First-principles data

According to r2SCAN, O-site N in amorphous In-Ga mixed oxide ([In]:[Ga] = 2:1) (O site, d(O–In) = 2.08, 2.14, 2.15, 2.40 Å in the pristine structure) (remark: a learned potential made the glass; not checked against measurements, and a related check on crystals missed; a single hole may be bound too weakly; one site in one model) has an effective electron correlation energy (U) of 0.76 eV. According to harmonic transition-state theory on rev-vdW-DF2, the reaction MoCp(NO)* → Mo(NO)* + (Cp)* on Mo(321) (remark: this method missed its lab check on barriers; a ligand is bound by another atom than usual; DFT didn't follow the whole path) has a log10 of the reverse rate coefficient in s⁻¹ per surface site at 300 °C, for unit coverages of the reacting species of 2.4. According to HSE06, substitutional hydrogen on an oxygen site, H_O, in amorphous indium gallium zinc oxide (In:Ga:Zn = 2:1:1) (site mean) (remark: a learned potential made the glass; not checked against measurements) has a H incorporation energy per atom in the vacancy, referenced to H2 gas, charge 0 when empty and +1 when filled, Fermi level at the CBM (negative is favorable) of -0.45 eV and a H incorporation energy per atom in the vacancy, referenced to H2 gas, charge +2 when empty and +1 when filled, Fermi level at the CBM (negative is favorable) of -0.45 eV. According to HISS + one-dimensional multiphonon theory with HSE06 coupling, V_Ga in monoclinic InGaZnO4 (IGZO) [P2/m] (ordered cation arrangement, net magnetization 1 μB (q = -2), 0 μB (q = -3)) (remark: one charge is never the lowest (negative U); the same atoms are lower as another defect; other routes probably dominate; such values missed their lab check badly, and real capture can be far faster) has a direct NMP electron capture cross section, 300 K, charge state -2 of 3.2e-20 cm².